* amorphous HfO2, OH-terminated at 6.7 per nm², recoil ejection of O from the surface, primary knock-on atom O, 3.17 Å deeper than the outermost atom, 3 O–Hf bonds to the slab, directed along the normal toward vacuum, 1.19 nm² cell, 0 K: r2SCAN molecular dynamics (remark: not checked against measurements; a weaker kick sends it skimming sideways, and might free it in the end; a learned potential made the glass; from the kinematics of one elastic head-on hit from behind, so not a sputtering threshold) min. He ion impact energy for threshold recoil 18.7 eV, min. Ne ion impact energy for threshold recoil 12.2 eV, min. Ar ion impact energy for threshold recoil 14.7 eV, min. Kr ion impact energy for threshold recoil 22.3 eV, min. Xe ion impact energy for threshold recoil 31.0 eV, electron energy Ee required to produce the threshold recoil in a head-on elastic collision 81.0 keV